* trigonal NbMn8Co3 in #156: N12 total magnetic moment per atom 0.3 μB per atom
* monoclinic ZrCrSe4 in #10: rev-vdW-DF2 total magnetic moment per atom 0.4 μB per atom
* KSmSe2 in R-3m, +2% uniaxial strain along [11-20]: v2-sregTM (remark: doubtful: the differences between the cells may be largely numerical noise or rounding) total magnetic moment per atom 1.3 μB per atom
* ZnV2O4 in I41/amd, +3% biaxial strain in the (001) plane, other dimensions held: SOGGA total magnetic moment per atom 0.0 μB per atom
* trigonal CaInVF6 in #149, ε_[0001] = -1%, uniaxial: DFT-r2SCAN total magnetic moment per atom 0.2 μB per atom
* tetragonal Mn2AgSnTe4 in #121: v2-sregTM total magnetic moment per atom 0.0 μB per atom
* B2 iron monoaluminide, [001], [110] shear strain component = +4.5%: DFT (LDA) total magnetic moment per atom 0.3 μB per atom
* tetragonal Y2Co5Sb2 in #123: MS-PBEl total magnetic moment per atom 0.6 μB per atom
* orthorhombic Pt3Fe2Ni2 in #44, under 15 GPa pressure: DFT-PBEsol total magnetic moment per atom 1.0 μB per atom
* Dy2CuGa in P4/mmm: DFT-PBEsol (remark: not the ground state) total magnetic moment per atom 2.4 μB per atom
* tetragonal CoAu2Pd in #123: TASK total magnetic moment per atom 0.5 μB per atom
* TiAu6Zn in P4/mmm: DFT-r2SCAN (remark: doubtful: it relaxed to a cell whose proportions differ from the given one's by over 8%) total magnetic moment per atom 0.2 μB per atom
* tetragonal CoPd2Ni2 in #107: HSE12 total magnetic moment per atom 1.0 μB per atom
* RuCo6Ag3 in P3m1, +2.4% uniaxial strain along [1-100]: DFT-r2SCAN total magnetic moment per atom 1.1 μB per atom
* HfZrV2Se8 in P2/m, at 2 GPa: HSE06+D3(BJ) total magnetic moment per atom 0.2 μB per atom
* tetragonal BeMnS2 in #122: DFT-PBEsol total magnetic moment per atom 0.0 μB per atom
* VCu3 in Pm-3m, on the lattice of VIr3: DFT-HSE06 total magnetic moment per atom 1.0 μB per atom
* MnCo in Pm-3m, +4.5% uniaxial strain along [001], other dimensions held: MS1 total magnetic moment per atom 2.1 μB per atom
* TiIn2AlO6 in R3, -2% biaxial strain in the (0001) plane: r²SCAN-L total magnetic moment per atom 0.1 μB per atom
* rhombohedral Ag2RuBr6 in #148: B3PW91 total magnetic moment per atom 0.2 μB per atom
* tetragonal Ba2SrRuS6 in #87: DFT-r2SCAN total magnetic moment per atom 0.0 μB per atom
* hexagonal RbPuCO5 in #194: mBEEF total magnetic moment per atom 0.4 μB per atom
* La2FeIr4Pb3 in P-4m2: optB86b-vdW total magnetic moment per atom 0.3 μB per atom
* nickel, (110) in-plane biaxial strain of +1.5%: DFT (LDA) total magnetic moment per atom 0.6 μB per atom; vs experimental value: unstrained Ni (Fm-3m): saturation moment per atom 0.616 μB (near 0 K)